Simulation summary

Mg3Te2Se (No. 9) was studied in derived from AMSET without the carriers' screening of phonons (r2SCAN's bands fitted to HSE06's, with spin-orbit coupling), and from the phonons' Boltzmann equation (r2SCAN+rVV10), where its peak n-type ZT at 600 K with the lattice thermal conductivity scaled from 300 K equals 0.072. Measurements on Cs2Zn3S4 (Ibam) find a density of 4.22 g/cm³ (Cs2Mn3S4 type, directly measured density). Cs2Zn3S4 (Ibam) was studied in r²SCAN, where its density equals 4.23 g/cm³, its formation energy with respect to competing phases equals -35 meV/atom and its energy of cohesion equals 3.13 eV per atom. Within r2SCAN, for one domain at 0 K, Ca2BeSi2O7 (P-421m) is found to have an unsigned longitudinal piezoelectric modulus d in the c direction of 0.0 pC/N. Within r²SCAN, Ca2GdRuO6 (No. 14) is found to have a reflectance at a wavelength of 58.4 nm from time-dependent density functional theory of 4.27 %, a reflectance at a wavelength of 30.4 nm from time-dependent density functional theory of 3.29 %, an inverse absorption coefficient α⁻¹ at 58.4 nm from time-dependent density functional theory of 11.2 nm and an inverse absorption coefficient α⁻¹ at 30.4 nm from time-dependent density functional theory of 12.6 nm. The (101) surface of Sr3Ag4Ga4 (Immm) was studied in r²SCAN, where its work function equals 2.57 eV. Within r2SCAN with independent particles and HSE06's gap, at 589 nm, Zn2SnO4 (zinc orthostannate) (No. 148) is found to have a birefringence at 589 nm (if below the direct band gap) of 0.023 and a sub-direct-gap refractive index n(589 nm) of 1.94. Within a model fitted to full electron-phonon transport (PBEsol, on bands fitted to HSE06's), chalcopyrite silver gallium sulfide (No. 122) is found to have a maximum n-type power factor (direction-averaged, from a model fitted to full matrix elements) of 5.4 μW/(cm K²). Within HSE06 with spin-orbit coupling where it matters, over all directions, chalcopyrite MgSnSb2 is found to have an average electron effective mass of 0.09 m_0.